Calculated properties

- La-doped antipolar orthorhombic Pbca HfO2 with 6.25% La on the cation sites and 1.56% charge-compensating O vacancies on the O sites, in-plane cell vectors of the polar phase's (111) plane scaled by +3% biaxial strain, own orientation of lowest energy, one special quasi-random Hf30La2O63 cell: r²SCAN+rVV10 effective coordination number around La 7.3, mean bond length around La 2.445 Å, effective coordination number around Hf 6.6, mean bond length around Hf 2.143 Å, effective coordination number around O 3.3, mean bond length around O 2.150 Å
- antipolar Pbca phase of ZrO2 with 6.25% cation-site La and 3.12% anion-site F substitution, zero pressure, one Zr30La2O62F2 SQS: r²SCAN+rVV10 effective coordination number around La 7.0, mean bond length around La 2.375 Å, effective coordination number around Zr 6.8, mean bond length around Zr 2.152 Å, effective coordination number around O 3.4, mean bond length around O 2.156 Å
- P42/nmc tetragonal ZrO2:(La,H), La on 3.12% of cation sites, H on 1.56% of anion sites, zero pressure, one Zr31LaO63H SQS: r²SCAN+rVV10 effective coordination number around La 7.7, mean bond length around La 2.371 Å, effective coordination number around Zr 6.6, mean bond length around Zr 2.153 Å, effective coordination number around O 3.3, mean bond length around O 2.157 Å
- antipolar Pbca Hf0.5Zr0.5O2 co-doped with 6.25% La and 6.25% Gd on the cation sublattice and charge-compensated by 3.12% vacancies on the O sublattice, zero pressure, one Hf14Zr14La2Gd2O62 SQS: r²SCAN+rVV10 effective coordination number around La 6.8, mean bond length around La 2.407 Å, effective coordination number around Hf 6.6, mean bond length around Hf 2.127 Å, effective coordination number around Zr 6.6, mean bond length around Zr 2.146 Å